When the initial uptake of tetrakis(ethylmethylamido)hafnium with no inhibitor on TiN(111), with a full layer of NH in the places of the next N versus amorphous SiO2 with 4.1 OH per nm² (precursor at 10 Pa) is calculated with transition-state theory on r2SCAN+rVV10 (no better than guessing on published processes) (remark: this method missed its lab check on sticking probabilities; first steps on ideal surfaces, not a film's selectivity; one patch of a glass that a learned potential made; the slab has a lower form; this approach missed its lab check on selectivity; uptake on NH-covered TiN is rough; uptake on SiO2 may be too high), the log10(r(NH-covered TiN)/r(SiO2)) at 150 °C is -13.5, the log10(r(NH-covered TiN)/r(SiO2)) at 250 °C is -13.1 and the log10(r(NH-covered TiN)/r(SiO2)) at 350 °C is -12.7.